First-principles data

ScLa3(100) in Imm2, 9.0 Å film by r2SCAN meta-GGA => work function 2.83 eV
ordered Zr0.5Ti0.5Si(100) in Pmn21, 7.5 Å film by DFT (PBE) => work function 3.71 eV